Simulation summary

Crystal & Space group & Case & Theory & Remark & Result \\
\hline
Ca$_{2}$Bi$_{2}$Se$_{5}$ & P$\bar{3}$m1 & conduction electrons & r2SCAN + SOC & The undoped crystal's own electrons and holes change the coefficient by 10 μV/K or more up to 10¹⁸ per cm³ at 600 K and up to 10¹⁹ at 900 K, and the second set's often at heavier doping and lower temperature too. Those values hang on the gap, and on giving electrons and holes the same relaxation time. r2SCAN usually makes a gap too narrow. HSE06 gives these bands a gap of 0.72 eV & thermopower at 900 K for a doping level of 1e+18 cm⁻³ -213 uV/K; thermopower at 900 K for a doping level of 1e+19 cm⁻³ -320 uV/K; thermopower at 900 K for a doping level of 1e+20 cm⁻³ -173 uV/K \\
Na4Zr2Si3O12 & R-3c & - & r²SCAN & - & constant-volume specific heat capacity at 298 K 0.691 J g⁻¹ K⁻¹ \\